Q: What does revPBE give for MnPtNi6 (space group P4/mmm)?
A: The ΔH_f is -0.09 eV atom⁻¹.